1. bare C54-phase TiSi2(001), surface Ti atom (bonded to 8 Si, and to N of the adsorbate; 0.1 Å above the adsorbate-free surface's top heavy atom; one of 2 alike) beside intact adsorbed Hf(NMe2)4, coverage 0.64 per nm²: PBEsol ΔSCF on r2SCAN+rVV10 geometries (remark: its lab check passed, but had no case like this; the thin slab distorts; the surface is metastable, as it has a lower form) core-level Ti 2p3/2 binding-energy shift (relative to the substrate's own line) 0.77 eV
2. clean TiN(100), surface Ti atom (bonded to 5 N, and to F of the adsorbate; 0.2 Å above the adsorbate-free surface's top heavy atom; one of 3 alike) beside reacted ClF3 (split into Cl (on Ti) and 3 × F (on Ti)), coverage 0.86 per nm²: r2SCAN ΔSCF on r2SCAN+rVV10 geometries (remark: its lab check passed, but had no case like this; other products may be lower) core-level Ti 2p3/2 binding-energy shift (relative to the substrate's own line) 1.01 eV, initial-state part of the Ti 2p3/2 shift (relative to the substrate's own line) 0.89 eV, final-state (screening) part of the Ti 2p3/2 shift (relative to the substrate's own line) 0.12 eV
3. hydroxylated anatase TiO2(001), with 4.7 terminal OH per nm², surface Ti atom (bonded to 6 O; 1.5 Å below the adsorbate-free surface's top heavy atom) beside the adsorbed product of the step O-H* + TiCl4 → O-TiCl3* + HCl, coverage 0.78 per nm²: r2SCAN ΔSCF on r2SCAN+rVV10 geometries (remark: its lab check passed, but had no case like this; the real surface's full reconstruction is left out; the product may have lower forms; less sure, as electrons probably drifted into a level that the hole pulls down; less sure for a transition metal in a compound) core-level Ti 2p3/2 binding-energy shift (relative to the substrate's own line) -0.03 eV, final-state (screening) part of the Ti 2p3/2 shift (relative to the substrate's own line) 0.18 eV